First-principles data

Compound; Symmetry; Case; Method; Remark; Equilibrium Ea for Zr-vacancy-assisted diffusion from the ground-state site, Zr-rich [eV]; Q (V_Zr mechanism, equilibrium, C-rich, from the most stable site) [eV]
zirconium(IV) carbide; #225; Os dissolved, Δμi ≤ 0 and vacancy E_f ≥ 0 as the only bounds on the rich limits, no limits from other compounds; DFT (r2SCAN); "this method missed its lab check; this route is in doubt"; 10.57; 9.42